Simulation summary

r²SCAN on r²SCAN+rVV10 geometries gives a surface Ir atom (bonded to 9 Ir, and to O of the adsorbate; level with the adsorbate-free surface's top heavy atom; one of 2 alike) beside intact adsorbed CF3COOH on bare Ir(111) (coverage 0.98 per nm²) a Bader charge of Ir (ground state) of 0.14 e, a Bader charge of Ir (with the core hole, counting its charge) of -0.03 e and a range of the initial-state Ir 4f7/2 shifts over the like atoms (highest less lowest) of 0.08 eV.